Calculated properties

At the r²SCAN-D4//ωB97X-D3(BJ) level, cleavage of the Ta(OH)–OH bond in gas-phase Ta(OH)₂ (remark: not checked against measurements; a ground state's spin is unsure) shows a 0 K bond dissociation energy of 6.06 eV. At the rev-vdW-DF2 on r²SCAN+rVV10 geometries level, Bi adatom on a free-standing 1H-MoSe₂ monolayer containing a single top-layer Se vacancy (remark: the same calculation in r2SCAN+rVV10 missed its lab check; the saddle is unconfirmed) shows a transition-state energy relative to the isolated atom, for passage through the sheet of 3.46 eV and an energy relative to an adatom on the pristine sheet at the transition state for passing through of 3.85 eV. According to r²SCAN+rVV10, one H2O molecule in Ta₂O₅ glass (saddle point at a single cell's diffusion bottleneck, in an Ta6O6 ring, centered 2.34 Å from the closest atom of the guest-free glass, closest contact d(H–O) = 1.69 Å) (remark: a learned potential made the glass; for the intact gas, which may also react with the glass) has a q_Bader(molecule) of -0.03 e, a maximum intramolecular bond distance of 0.976 angstrom, a maximum atomic displacement of the glass of 0.21 angstrom and a deformation energy of the glass of 0.31 eV. According to r2SCAN meta-GGA, the Si–O complex (Si(Ga)–Oᵢ) in InGaZnO₄ (IGZO) (#10) (Ga and Zn ordered in rows, charge -1, on the O site with 2 Ga at 1.89 to 1.90 Å and 2 Zn at 1.99 to 2.34 Å, atom: O with 1 Si at 1.70 Å, 1 Ga at 1.84 Å and 1 Zn at 2.03 Å, part of the defect) has a ground-state partial charge on oxygen from Bader analysis of -1.44 e. At the LAK on r²SCAN geometries level, an O atom (bonded to 3 In and 1 Zn at 2.00 to 2.28 Å) in a-In-Zn-O (cation ratio In:Zn = 2:1) (pristine structure from quench run 1) (remark: such values missed their lab check; a learned potential made the glass) shows a NQCC C_Q for ¹⁷O of 1.39 MHz. At the r²SCAN-D4//ωB97X-D3(BJ) level, the gas-phase dissociation BMe2(NEtMe) → BMe2 + NEtMe (remark: not checked against measurements) shows a 0 K bond dissociation energy of 4.85 eV. At the unimolecular rate theory on CCSD(T)//PBE0-D3(BJ) level, gaseous AlH2Cp (10 Pa in 100 Pa of N2) (remark: the same calculation in ωB97M-V missed its lab check on main-group rates) shows a log10 of an upper bound on the summed rates of all one-step unimolecular decomposition channels in s⁻¹ at 100 °C of -17.1, a log10 of an upper bound on the summed rates of all one-step unimolecular decomposition channels in s⁻¹ at 200 °C of -10.7, a log10 of an upper bound on the summed rates of all one-step unimolecular decomposition channels in s⁻¹ at 300 °C of -6.6, a log10 of an upper bound on the summed rates of all one-step unimolecular decomposition channels in s⁻¹ at 400 °C of -3.7 and a lower bound on decomposition temperature T_dec, defined by a total one-step unimolecular rate of 0.01 s⁻¹ of 475 °C. At the RPBE level, fcc Ir Σ7 (321)[1̄11] symmetrical tilt boundary containing P (Γ = 1/0.83 atoms/nm²) (remark: only its sign in r2SCAN was checked against measurements) shows a change in Griffith work of interfacial separation per solute atom (Rice-Wang, negative if embrittling), solute kept at the site where cleavage finds it of -0.73 eV. At the harmonic transition-state theory on RPBE//rev-vdW-DF2 level, the reaction NH* → H* + N* on Al-terminated RuAl(100) shows a log10 of the rate constant of the forward reaction in s⁻¹ at 200 °C of -3.8, a log10 of the rate constant of the forward reaction in s⁻¹ at 300 °C of -0.9, a log10 of the rate constant of the forward reaction in s⁻¹ at 400 °C of 1.2 and a log10 k_b (s⁻¹ per site, unit coverages) at 300 °C of -0.3. According to HSE06 + Boltzmann transport with a constant mean free path, Mg₃Ni₂Ga (#227) (DFT-r2SCAN optimised crystal structure) (remark: not checked against measurements) has an orbital magnetoresistance with the field perpendicular to the current (three-axis average, field × mean free path = 100 T nm) of 8.0 %, an orbital magnetoresistance with the field perpendicular to the current (three-axis average, field × mean free path = 1000 T nm) of 110 %, an orbital Δρ/ρ (B ∥ I, three-axis average, Bℓ = 100 T nm) of 5.1 % and an orbital Δρ/ρ (B ∥ I, three-axis average, Bℓ = 1000 T nm) of 48 %. According to PBEsol ΔSCF on r²SCAN+rVV10 geometries, a surface O atom (bonded to H, and to C of the adsorbate; accepting an H bond from O, donating an H bond to O; 0.8 Å above the adsorbate-free surface's top heavy atom) beside reacted C2F4 (turned into C2HF4O (with OH from the slab, on Si)) on SiO₂(101) (α-cristobalite, single SiOH: 4.9 nm⁻²) (θ = 0.61 nm⁻²) (remark: its lab check passed, but had no case like this; other products may be lower) has a binding energy E_b of the oxygen 1s level with respect to the vacuum level of the surface without adsorbates (calibrated to one measured line) of 539.29 eV and an O 1s BE shift from the substrate signal of 1.35 eV. According to ωB97M-V//ωB97X-D3(BJ), the gas-phase dissociative ionization e⁻ + MoCp2Br → MoCp2 + Br⁺ + 2 e⁻ (remark: not checked against measurements) has a thermodynamic threshold (T = 0 K) of 14.58 eV. At the one-shot HSE06 on r²SCAN+rVV10 orbitals and geometries level, a free-standing (1̄01) slab of monoclinic (P21/c) Hf₀.₅Zr₀.₅O₂ with 8 cation layers (alternating Hf and Zr planes, 2 H₂O adsorbed per 35 Å² cell on each surface) (remark: the same calculation in r2SCAN+rVV10 missed its lab check) shows a surface formation energy (mean of both faces, relative to the crystal and free H2O at 0 K) of 0.1 J/m2 and a reaction energy per H₂O taken up by the bare film (negative if exothermic) of -1.409 eV. According to a collision-limit estimate on ωB97M(2)//PBE0-D3(BJ), the gas-phase reaction [Be(NH2)2]2 → 2 Be(NH2)2 (remark: not checked against measurements) has an upper-bound log10 k(p→∞) at 200 °C, with k in s⁻¹ of -3.7, an upper-bound log10 k(p→∞) at 300 °C, with k in s⁻¹ of 0.2 and an upper-bound log10 k(p→∞) at 400 °C, with k in s⁻¹ of 2.9. At the r²SCAN+rVV10 level, the tetragonal P42/nmc phase of Hf₀.₅Zr₀.₅O₂ with Y (6.25% of cation sites) and Gd (6.25% of cation sites), charge-balanced by vacancies on 3.12% of the O sublattice (relaxed lattice parameters and positions (zero stress), one Hf₁₄Zr₁₄Y₂Gd₂O₆₂ SQS, no configurational averaging) (remark: the tetragonal cell is distorted, and is tetragonal only on average; nearer to cubic than to tetragonal) shows an effective CN of Gd of 7.1, an average bond length of Gd of 2.344 angstrom, an effective CN of O of 3.5 and an average bond length of O of 2.167 angstrom. At the HSE06 on r²SCAN geometries level, an O atom (bonded to 3 Ga and 1 Zn; 3.78 Å from the defect) at interstitial H (charge +1; as a hydroxyl; nearest metals Ga at 2.4 Å, Ga at 2.6 Å, Ga at 2.6 Å, Ga at 2.8 Å and Ga at 3.4 Å) in a-Ga-Zn-O (cation ratio Ga:Zn = 5:1) (remark: such values missed their lab check; a learned potential made the glass; includes a lasting rearrangement of the glass) shows a NQCC C_Q for ¹⁷O of -1.72 MHz. At the ωB97X-D3(BJ) level, gaseous BH3(py)⁺ (doublet, cation of: trihydrido(pyridine)boron) shows a largest H–B–N bond angle of 120 degrees. According to r2SCAN meta-GGA, the Rh(111)/Si-terminated 3C-SiC(111) coincidence interface containing Cl (substituting on the most compressed Rh site, one solute atom per 0.75 nm², matched at 4:3 surface cells, rotated by 30°, SiC strained by 0.7% and 0.7%) (remark: not checked against measurements; an idealized interface, with no sites tried inside the SiC) has an E_seg relative to a substitutional site in bulk Rh (negative if bound) of -0.34 eV. According to r²SCAN+rVV10//rev-vdW-DF2, RhCp(CO)2 adsorbed on Rh(111) precovered with 5.1 O per nm² (supercell area of 1.57 nm²) (remark: the same calculation in rev-vdW-DF2 missed its lab check on clean surfaces; the slab's lower magnetic state isn't used) has an E_ads (negative if bound) of -3.22 eV. At the RPBE on rescaled r²SCAN geometries level, a free-standing 4.05 nm thick (111) film of Au (Fm-3m) (17 atomic layers, 300 K, current along [10-1]) (remark: not checked against measurements) shows a ballistic conductance divided by width (G_b/W) of 45.6 G₀/nm, a Sharvin conductance per unit area of 0.857 ×10¹⁵ S/m², a ballistic conductance per unit area normalised by its bulk value of 0.982 and a σ/σ_bulk (same constant τ) of 0.945. At the transition-state theory on rev-vdW-DF2//r²SCAN+rVV10 level, the reaction [C6H6N]* + Ru(tmm)(CO)3 → [C6H6N]Ru(tmm)(CO)2* + CO (Ru(tmm)(CO)3 = tricarbonyl(trimethylenemethane)ruthenium) at a full inhibitor layer of aniline (bound by aniline → C6H6N* + H*; 4.5 per nm²) on bare C54-TiSi2(001) (1.57 nm² cell, gas at 10 Pa) (remark: not checked against measurements; from a constrained structure, not a true saddle; the final products' energy is unknown; the slab has a lower form; with estimated vibrations) shows a log10 of the site-normalized net reaction rate in s⁻¹ at 150 °C, with competing channels neglected of -76.3, a log10 of the site-normalized net reaction rate in s⁻¹ at 250 °C, with competing channels neglected of -62.1 and a log10 of the site-normalized net reaction rate in s⁻¹ at 350 °C, with competing channels neglected of -52.5. According to LC-ωPBE-D3(BJ)/SMD//B3LYP-D4, the aqueous cleavage of the Si-O bond of Si(NH2)2(OH)-OSiH3 (a cluster model of silicon oxynitride) by H3PO4 (3 further explicit waters, etchant at 1 mol/L, associative path) (remark: this method missed its lab check; probably overstates the barrier, as another protonated group would leave first; a lower path may exist) has a maximum Gibbs energy rise from the reactants or any minimum to a later transition state at 25 °C of 75.6 kJ mol⁻¹ and a log10 k (Eyring, per bond, k in s⁻¹, 25 °C, 1 M etchant) of -0.5. At the r2SCAN meta-GGA level, one excess Ca atom in amorphous carbon hydrogenated to 36 at.% H (q = 0, average of the lowest-energy sites of the cells) (remark: this method missed its lab check; the glass is a bond-switching model; charge or spin leaves the guest in some cells; an electronic state is unsure) shows a first-neighbour distance of the Ca atom of 2.25 angstrom. At the r2SCAN meta-GGA level, interstitial N at the coincidence interface of C54 TiSi2(001) with bcc Ta(110) (solute areal density 1/(1.18 nm²), lattice-matched with 6:15 surface cells at a relative rotation of 10.7°, Ta lattice strained 1.6% and 0.2%, lattice parameters ordered a < b < c) (remark: this method missed its lab check; an idealized interface, with no sites tried inside the Ta; the conductor would break within itself first) shows an effect of solute on work of separation, per solute atom, Rice-Wang (positive = cohesion-enhancing, negative = embrittling), Ta-side fracture surface carrying the solute of -0.61 eV and a W_sep(segregated) − W_sep(clean), solute on the Ta free surface of -0.08 J/m2.